Calculated properties

At the PET-MAD-S 1.6 (machine-learned potential) level, Al5P2AsSb2 (R3m) (R3m order with 14% unlike pairs) shows an E − E(R3m order, 29% unlike pairs) of -2.560 meV per atom.